amorphous SiO2 surface with an OH density of 4.1 nm⁻², reaction [C2H3O2]* + MoO2Br2 → Br* + [C2H3O2]MoO2Br at a full inhibitor layer of acetic acid (bound by AcOH + OH* → C2H3O2* + H2O; 3.4 per nm²), 1.45 nm² cell, gas at 10 Pa
functional: transition-state theory on ωB97M-V//r²SCAN+rVV10
remark: not checked against measurements; a higher saddle may lie on the way; an unconfirmed saddle; one patch of a glass that a learned potential made; the slab has a lower form; with estimated vibrations
log10(k/s⁻¹) from the adsorbed state at 400 °C: -0.7